Calculated properties

Ag substituting for Si at the (110) twin boundary in MnP-type NiSi (1.47 solute atoms per nm²) was studied in LAK + Landauer transport (remark: the same calculation in r2SCAN missed its lab check on pure metals' clean boundaries; may not be converged), where its specific resistance added to the clean boundary's equals 0.19 fΩ m², its specific resistance equals 1.38 fΩ m², its mean electron reflection probability equals 45.2 % and its Landauer conductance per area equals 0.3284 ×10¹⁵ S/m². vacancy-compensated Ba-doped ZrO₂ in the antipolar Pbca structure, 3.12% Ba on cation sites, 1.56% V_O on O sites (in-plane lattice fixed to the polar phase's (001) plane at -1% biaxial strain, most stable orientation of this phase, one Zr₃₁BaO₆₃ special quasirandom structure) was studied in r²SCAN+rVV10 (remark: not checked against measurements), where its shortest edge of the pseudocubic cell equals 5.012 Å, its middle edge of the pseudocubic cell equals 5.139 Å and its longest edge of the pseudocubic cell equals 5.238 Å. A Zn atom (bonded to 4 O at 1.92 to 2.11 Å) in amorphous phase of In-Ga-Zn-O with 4:2:3 cation stoichiometry (defect-free quenched configuration #4) was studied in DFT-r2SCAN (remark: such values missed their lab check; a learned potential made the glass), where its quadrupole coupling C_Q of ⁶⁷Zn equals -25.0 MHz and its field-gradient asymmetry η equals 0.61. An O atom (bonded to 4 Zn; 3.88 Å from the defect) at interstitial H (charge -1; as a hydroxyl; nearest metals Zn at 2.3 Å, Zn at 2.3 Å, In at 2.5 Å, Zn at 2.6 Å and Zn at 2.6 Å) in amorphous In-Zn-O with In:Zn = 1:5 was studied in HSE06 on r²SCAN geometries (remark: such values missed their lab check; a learned potential made the glass; it may ionize in a larger cell; metals trap two of the electrons, and in HSE06 such forms are almost never as stable as charge +1; includes a lasting rearrangement of the glass), where its quadrupole coupling C_Q of ¹⁷O equals 2.93 MHz. the reaction cyclo[CCHCHCHCH]* → CHCHCHCHC* on Si-terminated tetragonal MoSi2(112) was studied in harmonic transition-state theory on rev-vdW-DF2 (remark: this method missed its lab check on barriers; the surface itself rearranges; the barrier may be too low, as DFT didn't follow the whole path), where its log10 of the backward rate constant in s⁻¹ (300 °C) equals 4.1. Within a mean-field microkinetic model on rev-vdW-DF2 (worse than guessing on published processes), the MoO₂F₂/CH₃CH₂OH thermal ALD process for Mo on Mo(110) (doses: 10 Pa for 2 s then 100 Pa for 10 s, with 5 s purges) (remark: this model missed its lab check; saturation is unsure, as dense layers rebuild the surface; no growth of Mo; that may be false, as this functional puts deposition too far uphill) is found to have a net Mo growth per cycle (100 °C) of 0.00 atoms/nm². Within r²SCAN+rVV10, a free-standing (111) film of 6 cation layers cut from polar orthorhombic (Pca21) HfO2 (polar axis c, bare) (remark: not checked against measurements; includes the effect of the field from its faces' net charge) is found to have an excess energy per surface area (mean of both faces, relative to the crystal) of 1.803 J/m² and an energy relative to the bulk monoclinic (P21/c) phase of 466.0 meV per cation. Within optB88-vdW//rev-vdW-DF2, cyclo-C(CHCH)CCHCHCH_ads at the Ir(211) surface (remark: the same calculation in rev-vdW-DF2 missed its lab check) is found to have a formation energy (against CH4(g) and H2(g)) of 6.19 eV. Within optB88-vdW//rev-vdW-DF2, AlH(CH₃)₂Cl* → AlH(CH₃)₂* + Cl* on the Al-terminated θ-CuAl₂(001) surface (remark: this method puts whole depositions too far uphill; an adsorbate has partly split) is found to have a reaction energy (each species adsorbed separately) of 0.10 eV. Within rev-vdW-DF2, the reaction Al(CH3)3Cl* → Al(CH3)3* + Cl* on Rh(211) (remark: this method puts whole depositions too far uphill; a pose with a barely broken bond is lower) is found to have a reaction energy (each species adsorbed separately) of -1.30 eV. Within rev-vdW-DF2, the band of the bend of OH bonded to Si (mixed with the motion of the slab's own bonds; 9 modes per cell) on OH–Si(111) with one OH on every atop site (cell covering 1.2 square nanometres) (remark: not checked against measurements; an idealized termination) is found to have an infrared intensity (per cell, field normal to the surface) of 290 km/mol. Lu₃Ru (Pnma, no. 62) (at the r2SCAN equilibrium geometry, lattice constants ordered c < a < b) was studied in LAK + Boltzmann transport with a constant mean free path (remark: the same calculation in r2SCAN missed its lab check), where its apparent carrier density from the size of the mean Hall coefficient at 295 K equals 0.748 ×10²² cm⁻³ and its Hall mobility at 295 K per nm of mean free path equals 2.14 cm²/(V s). The etch step (*O)SiF3 + CF2(g) → SiF3-CF2-*O (CF2 inserting into the Si-O back bond; once the site has reacted with 2 HF) on F/α-cristobalite SiO₂(101) at a coverage of 4.9 nm⁻² (computational cell spanning 1.63 nm² in the surface plane) was studied in transition-state theory on r²SCAN+rVV10 (remark: this method missed its lab check on barriers), where its log10 of the rate of crossing the barrier in s⁻¹ (from the gas at 1 Torr, per free site, 25 °C) equals -6.0, its log10 of the rate of crossing the barrier in s⁻¹ (from the gas at 1 Torr, per free site, 250 °C) equals -3.3, its log10 of the rate of crossing the barrier in s⁻¹ (from the gas at 1 Torr, per free site, 600 °C) equals -1.7, its log10 of the rate constant of crossing the barrier in s⁻¹ (from the adsorbed state, 25 °C) equals -2.9, its log10 of the rate constant of crossing the barrier in s⁻¹ (from the adsorbed state, 250 °C) equals 2.9 and its log10 of the rate constant of crossing the barrier in s⁻¹ (from the adsorbed state, 600 °C) equals 6.0. Within DFT-r2SCAN, an O atom (bonded to 2 In and 2 Zn; 3.73 Å from the defect) at interstitial H (charge -1; as H on metal; nearest metals In at 1.8 Å, In at 2.1 Å, Zn at 2.6 Å, Ga at 3.1 Å and In at 3.2 Å) in amorphous phase of In-Ga-Zn-O with 3:1:2 cation stoichiometry (remark: such values missed their lab check; a learned potential made the glass; usually not the lowest form at this charge) is found to have a quadrupole coupling C_Q of ¹⁷O of 2.47 MHz and a field-gradient asymmetry η of 0.44. Within DFT-r2SCAN, vacancy-mediated Fe diffusion in RuAl (Pm3̄m, no. 221) (substitutional on the Al site, paired with V_Al) (remark: not checked against measurements; the vacancy wasn't relaxed in its final electronic state) is found to have a solute-vacancy binding energy (positive if they attract) of 0.05 eV. Within r²SCAN+rVV10, m-phase Hf₀.₅Zr₀.₅O₂ (P21/c) containing gallium at 12.5% and tantalum at 12.5% of all cations (cell and ions relaxed to zero stress, single Hf₁₂Zr₁₂Ga₄Ta₄O₆₄ SQS cell) is found to have an effective coordination number of Ta of 6.4, a mean bond length of Ta of 2.031 Å, an effective coordination number of O of 3.3 and a mean bond length of O of 2.097 Å. aqueous-phase rupture of the Si–O linkage by H₃PO₄ in SiF₃-OAs(OH)₂ (a cluster mimicking oxide doped with arsenic) (explicit solvation by 3 further H2O, 1 mol dm⁻³ etchant, by an associative mechanism) was studied in r²SCAN-D4/SMD//B3LYP-D4 (remark: this method missed its lab check), where its Gibbs energy of the reactant complex relative to the separated reactants (25 °C) equals 5.7 kJ/mol, its Gibbs energy of the first transition state relative to the separated reactants (Si-O forms, 25 °C) equals 20.2 kJ/mol, its Gibbs energy of the first intermediate relative to the separated reactants (adduct, 25 °C) equals 7.2 kJ/mol, its Gibbs energy of the second transition state relative to the separated reactants (Si-O forms, 25 °C) equals 31.2 kJ/mol, its Gibbs energy of the second intermediate relative to the separated reactants (adduct, 25 °C) equals 18.8 kJ/mol and its Gibbs energy of the third intermediate relative to the separated reactants (adduct, 25 °C) equals 15.0 kJ/mol. Within ωB97X-D3(BJ), gaseous Ga(acac)⁺ (doublet, cation of: (acetylacetonato)gallium) is found to have a zero-point energy of 3.093 eV. A Si dangling bond (backed by two Si and one Ge, a centre of the Pb family) near the interface of SiO₂ on Si₀.₇₅Ge₀.₂₅(001) with the in-plane lattice parameter of the Si₀.₇₅Ge₀.₂₅ fixed to that of Si (0.9 Å into the Si0.75Ge0.25 from interface 1, total charge 0, reaction: Si-H + H2O → Si-OH + H2) was studied in r²SCAN+rVV10 (remark: one path at one site in one model; an end point may not be fully relaxed; not checked against measurements), where its energy of the transition state relative to the neutral passivated site alone and H2O in the gas equals 1.17 eV and its energy of the final state relative to the neutral passivated site alone and H2O in the gas equals -0.63 eV. Y-doped wurtzite AlN with Y on 8.33% of cation sites ((0001) growth plane, 0% biaxial strain, disorder represented by a single quasi-random Al₄₄Y₄N₄₈ supercell) was studied in DFT-r2SCAN (remark: the same calculation in r2SCAN+rVV10 missed its lab check), where its optical permittivity perpendicular to c equals 4.44 and its optical permittivity along c equals 4.61. fcc aluminum (100) surface with 15.7 oxygen atoms per square nanometer, deposited at random sites and annealed (averaged over 2 independent structures, in-plane cell area 128 Å²) was studied in DFT-r2SCAN, where its mean Al-O bond length between added atoms and the substrate equals 1.84 Å. Within ωB97M-V//ωB97X-D3(BJ), gas-phase TaCl₂Br₃ fragmenting into TaCl₂Br₂ and atomic bromine (remark: not checked against measurements) is found to have a bond dissociation energy at 0 K of 2.68 eV. Within DFT-r2SCAN, an In atom (bonded to 5 O; to 6 O without the defect; 2.23 Å from the defect) at an O vacancy (charge +2; the missing O was bonded to 2 In and 2 Ga; nearest metals In at 2.2 Å, Ga at 2.2 Å, Ga at 2.3 Å, In at 2.4 Å and In at 3.0 Å) in amorphous phase of In-Ga-Zn-O with 3:2:1 cation stoichiometry (remark: such values missed their lab check, which had only other elements; a learned potential made the glass; includes a lasting rearrangement of the glass) is found to have a quadrupole coupling C_Q of ¹¹⁵In of -263 MHz and a field-gradient asymmetry η of 0.56. gaseous FeCl⁺ (cation of: iron monochloride) was studied in ωB97M-V//ωB97X-D3(BJ), where its ground-state spin multiplicity equals 5.